Computed values

| crystal | space group | system | method | remark | O 1s EB(defective) − EB(pristine) in the initial-state picture for an atom 1.7 Å from the defect centre [eV] | O 1s EB(defective) − EB(pristine) in the initial-state picture for an atom 1.8 Å from the defect centre [eV] | O 1s EB(defective) − EB(pristine) in the initial-state picture for an atom 1.9 Å from the defect centre [eV] | O 1s EB(defective) − EB(pristine) in the initial-state picture for an atom 2.5 Å from the defect centre [eV] | O 1s binding energy shift from the defect-free crystal in the initial-state approximation, for one atom 2.8 Å from the defect centre (lower value of 2 site types at this distance) [eV] | initial-state O 1s core-level shift (CLS, binding-energy scale) from pristine bulk for one atom in the shell 2.8 Å from the defect center, higher in value of the shell's 2 site classes [eV] |
|---|---|---|---|---|---|---|---|---|---|---|
| monoclinic HfO2 | P21/c | Mg on Hf's site next to interstitial Li, charge -1 | r2SCAN | such values missed their lab check | -0.58 | -0.65 | -0.52 | -0.76 | -0.64 | -0.45 |